Task: estimate the r²SCAN result for TiMoTaC3 (P3m1) (at 12 GPa).
Answer: mean atomic volume 10.2 Å³ per atom

Task: estimate the r²SCAN result for Pb<sub>5</sub>Ge<sub>4</sub>Si<sub>7</sub> (Pm, #6).
Answer: mean atomic volume 25.9 Å³ per atom

Q: What does rev-vdW-DF2 give for PdHF<sub>6</sub> (C2/m, #12)?
A: The mean atomic volume is 12.0 Å³ per atom.

Q: What does PET-OMat-S (machine-learned potential) give for B<sub>3</sub>AlN<sub>4</sub> (Amm2, #38)?
A: The mean atomic volume is 7.1 Å³ per atom.